Calculated properties

At the r2SCAN+U+rVV10 level, NiTlAsBr<sub>6</sub> [P312, #149] shows a net spin moment of 0.00 μ_B/atom.

According to r2SCAN meta-GGA, CeLa<sub>4</sub>N<sub>5</sub> [I4, #79] has a ρλ product along the least favorable axis of 35.9 ×10⁻¹⁶ Ω m².

According to r2SCAN meta-GGA, BiSn<sub>6</sub>Ba<sub>2</sub> [P-3m1, #164] has a modulus of rigidity (G) of 10.7 GPa, a tensile modulus of 29.7 GPa, a Poisson's ratio of 0.38, a ρ of 6.82 g/cm³, a bulk modulus −V(∂P/∂V) of 42.0 GPa and a universal anisotropy index A^U of 1.2.

At the r2SCAN meta-GGA level, BaY2F8 [P4/mmm] shows a bulk modulus B<sub>0</sub> of 69 GPa.

At the r2SCAN meta-GGA level, Mo3IrB3 [Cmcm] shows a C11 of 507 GPa, a C12 of 242 GPa, a C13 of 238 GPa, a C22 of 500 GPa, a C23 of 219 GPa and a C33 of 508 GPa.

According to r2SCAN meta-GGA, InZnZr<sub>6</sub> [P4/mmm, #123] has an ε<sub>2</sub>^inter(0.5 eV) of 67, an ε<sub>2</sub>^inter(0.75 eV) of 63, an ε<sub>2</sub>^inter(1 eV) of 52, an ε<sub>2</sub>^inter(1.25 eV) of 44, an ε<sub>2</sub>^inter(1.5 eV) of 34 and an ε<sub>2</sub>^inter(2 eV) of 23.

At the r2SCAN+rVV10 level, C28H32N6 [P-1] shows a C45 of -2.3 GPa, a C46 of 0.6 GPa and a C56 of 1.0 GPa.

At the r2SCAN meta-GGA level, Ca2Rh3Ir2B4 [Fmmm] shows a mean atoms-in-molecules (AIM) basin volume for Ca of 12.8 Å³, a mean atoms-in-molecules (AIM) basin volume for Rh of 17.7 Å³, a mean atoms-in-molecules (AIM) basin volume for Ir of 18.5 Å³ and a mean atoms-in-molecules (AIM) basin volume for B of 8.8 Å³.